Calculated properties

At the HSE06 level, Cd4ZnBeTe6 [Cm, no. 8] shows a mean distance from Be to its 4 nearest neighbours of 2.465 Å and a mean distance from Zn to its 4 nearest neighbours of 2.655 Å.